First-principles data

Si in #227, decohesion at a (100) layer of bismuth atoms substituting for silicon, 1 Bi per 4 primitive in-plane unit cells (planar density 1.69 × 10¹⁴ cm⁻²), electrically neutral cell, fracture plane between layers initially 1.36 Å apart; r²SCAN (remark: on a k-mesh that may miss the band edges); calculated band gap at a rigid opening of 2.2 Å 0.00 eV